Simulation summary

We ran rev-vdW-DF2 on hexagonal Ti2SbP2 [P63/mmc] and found that its energy of formation is -0.4 eV per atom.
We ran PET-OMAD-S (machine-learned potential) on orthorhombic LaPdGa2 [Cmmm] and found that its energy of formation is -0.8 eV per atom.
We ran PBE on tetragonal ScMn4Ga4Al4 [I4/mmm] and found that its energy of formation is -0.3 eV per atom.
When rhombohedral ScInAl2O6 [R3] is calculated with PBEsol, the energy of formation is -2.9 eV per atom.
We ran PBE on tetragonal PbTi2HfO6 [P4/mmm] and found that its energy of formation is -2.3 eV per atom.
When CuPt-ordered In2PAs [R3m] is calculated with PBE+D3(BJ), the energy of formation is -0.2 eV per atom.
When trigonal In2GaSbAs2 [P3m1] is calculated with PBEsol, the energy of formation is -0.2 eV per atom.
When monoclinic SnZn2SeTe2 [Cm] is calculated with PBEsol, the energy of formation is -0.3 eV per atom.
When HfWN2 [P3m1] is calculated with PBEsol, the energy of formation is -0.8 eV per atom.
When hexagonal TaWS4 [P-6m2] is calculated with rev-vdW-DF2, the energy of formation is -1.1 eV per atom.
When orthorhombic HfMoSi [Pnma] is calculated with PBEsol, the energy of formation is -0.8 eV per atom.
We ran r2SCAN on tetragonal BaSrHfSnO6 [P42/m] and found that its energy of formation is -3.1 eV per atom.
We ran PBEsol on trigonal Ta2VN3 [P3] and found that its energy of formation is -1.3 eV per atom.
When monoclinic Li5FeSi2O8 [C2] is calculated with PBE+U, the energy of formation is -2.7 eV per atom.
When trigonal ScAlBN3 [P-3m1] is calculated with PBE, the energy of formation is -0.6 eV per atom.
We ran SevenNet-0 (machine-learned potential) on InAlAsSb [Pm] and found that its energy of formation is -0.2 eV per atom.
We ran PBE on ZrWN2 [P-6m2] and found that its energy of formation is -0.9 eV per atom.
We ran LAK on cubic NaLaTi2O6 [Fm-3m] (remark: doubtful: it includes the strain energy of another functional's geometry) and found that its energy of formation is -3.4 eV per atom.
We ran r2SCAN on hexagonal SnC [P63mc] (started as P63mc) and found that its energy of formation is 0.7 eV per atom.
When trigonal ZrSi5C3Ge3 [P3m1] is calculated with optB88-vdW (remark: doubtful: it includes the strain energy of another functional's geometry), the energy of formation is 0.1 eV per atom.
When tetragonal ScCrGa2 [P4/mmm] is calculated with MACE-MPA-0 (machine-learned potential) (remark: not the ground state), the energy of formation is -0.2 eV per atom.
We ran LAK on SnZn3Te4 [P4/mmm] (remark: doubtful: it includes the strain energy of another functional's geometry) and found that its energy of formation is -0.1 eV per atom.
When orthorhombic PbSi4C4Sn [Imm2] is calculated with PBE+D3(BJ) (remark: doubtful: it includes the strain energy of another functional's geometry), the energy of formation is 0.2 eV per atom.
We ran PBE on tetragonal PdNi2Si3 [P4mm] (remark: doubtful: it includes the strain energy of another functional's geometry) and found that its energy of formation is -0.4 eV per atom.